{"formula": "BrLaO2Sn", "sg": "Fmm2", "xc": "N12", "hole conductivity effective mass (directional harmonic mean) [m_e]": 1.031}
{"formula": "InSbSe2", "sg": "R3m", "xc": "r²SCAN+rVV10", "cell volume per atom [Å³/atom]": 28.0}
{"formula": "LaAgBiF", "sg": "P4/nmm", "xc": "WC", "DOS near EF (about ±0.2 eV) [states/eV per atom]": 0.039}
{"formula": "AlCuNi", "sg": "Imma", "case": "pressurized to 1.5 GPa", "xc": "HSE06 hybrid DFT", "remark": "doubtful: the k-mesh, or the interpolation on it, may be too coarse", "DOS near EF (about ±0.2 eV) [states/eV per atom]": 0.378}